Q: What does PBE0-D3(BJ) give for the gas-phase reaction Ir(MeCp)(chd) + H2 → IrH(chd) + MeCpH (chd: 1,3-cyclohexadiene) (remark: not checked against measurements)?
A: The reaction enthalpy ΔHr at T = 298 K is 244.8 kJ mol⁻¹ and the ΔS(298 K, 1 bar) for the reaction is 79 J/(mol K).

Task: estimate the ωB97M-V/SMD//B3LYP-D4 with no outer waters result for the aqueous [Pt(NH3)(H2O)3]²⁺ ion (square planar, singlet).
Answer: q_IAO(Pt) 0.92 e, intrinsic atomic orbital charge on the ammonia ligand 0.37 e, average H2O ligand charge (IAO) 0.24 e and intrinsic atomic orbital (IAO) charge of the most positive hydrogen 0.459 e

Q: What does ωB97X-D3(BJ) give for gaseous Nb(NtBu)F3⁻ (doublet, anion of: (tert-butylimido)trifluoroniobium)?
A: The least positive Hirshfeld spin population of any fluorine atom is 0.03 and the most positive spin population of an individual fluorine atom from Hirshfeld analysis is 0.04.

Q: What does r2SCAN give for an O atom (bonded to 1 In and 3 Zn; 3.40 Å from the defect) at an O vacancy holding one H (charge +1; as H on metal; the missing O was bonded to 3 In and 1 Zn; nearest metals Zn at 2.0 Å, In at 2.1 Å, In at 2.2 Å, In at 2.7 Å and Zn at 2.8 Å) in a-In-Zn-O (cation ratio In:Zn = 1:3) (remark: not checked against measurements; a learned potential made the glass; without the cell's charged background, about 0.2 eV higher per unit of positive charge; with the core hole its sign may differ)?
A: The O 1s BE shift (initial state only) vs. mean O BE of the defect-free film is 0.13 eV and the initial-state ΔBE(O 1s) vs. the same atom without the defect is 0.15 eV.

Q: What does optB88-vdW//rev-vdW-DF2 give for CCCC adsorbed on the Al/Co-terminated CoAl(110) surface (remark: the same calculation in rev-vdW-DF2 missed its lab check)?
A: The energy of formation from CH4(g) and H2(g) is 6.58 eV.

Task: estimate the harmonic transition-state theory on optB88-vdW//rev-vdW-DF2 result for IrCl3* + SiCl3* → IrCl2* + SiCl4* on the Si-terminated IrSi(011) surface (b < a < c) (remark: the same calculation in rev-vdW-DF2 missed its lab check on barriers; a bond is so stretched that an adsorbate may be little more than its pieces; the barrier may be far too high, as the path may not begin at the reactant's lowest pose; the path may not begin at the reactant's pose; further bonds break past the saddle).
Answer: log10 of the forward rate coefficient in s⁻¹ per surface site at 200 °C, for unit coverages of the reactants -2.7, log10 of the forward rate coefficient in s⁻¹ per surface site at 300 °C, for unit coverages of the reactants -0.1 and log10 of the forward rate coefficient in s⁻¹ per surface site at 400 °C, for unit coverages of the reactants 1.7

Q: What does harmonic transition-state theory on optB88-vdW//rev-vdW-DF2 give for the reaction RhCl2* → RhCl* + Cl* on Rh(211) precovered with 3.7 Cl per nm² (1.07 nm² cell) (remark: the same calculation in rev-vdW-DF2 missed its lab check on clean surfaces' barriers)?
A: The decadic logarithm of the forward rate coefficient in s⁻¹ at 200 °C is 9.0, the decadic logarithm of the forward rate coefficient in s⁻¹ at 300 °C is 9.6, the decadic logarithm of the forward rate coefficient in s⁻¹ at 400 °C is 10.1 and the base-10 logarithm of the per-site reverse rate constant in s⁻¹ at 300 °C and unit coverages is 10.0.

Q: What does r2SCAN+rVV10 give for a wurtzite-phase AlN (0001) layer between two grounded N-terminated WN (0001) contacts (8 cation planes thick, NiAs-type WN strained to fit the film, abrupt single-domain model, at the interface that the polarization points away from) (remark: not checked against measurements; an electrode reconstructed)?
A: The vertical distance between the outermost film cations and the electrode's surface plane is 2.08 Å, the intralayer buckling of the electrode's 1st layer is 0.17 Å, the σ_Bader (electrode half next to the interface) is -2.60 e/nm², the average Bader charge of the film's outermost N atoms is -1.66 e and the height of the film's outermost N atom relative to its last cation plane is 0.65 Å.